Simulation summary

## VMoP₂ (space group Pmm2, No. 25), (1+1) SL
r²SCAN results
density: 6.264 g/cm³
mean distance to the nearest neighbour: 2.406 Å
lattice constant a: 3.152 Å
lattice constant b: 3.187 Å
lattice constant c: 5.512 Å
mean distance from Mo to its 6 nearest neighbours: 2.447 Å

## Ga3Al2N4Sb (space group R3m)
r²SCAN results
density: 5.173 g/cm³
mean distance to the nearest neighbour: 1.997 Å
lattice constant a: 3.134 Å
lattice constant c: 49.91 Å
mean distance from the N site to its 4 nearest neighbours: 1.923 Å